rhombohedral NaLiTaNbO6 in R3; GGA-PBE (remark: doubtful: it includes the strain energy of another functional's geometry); Li2TaNbO6–Na2TaNbO6 mixing energy (R3 endmembers as reference) 16.61 meV per atom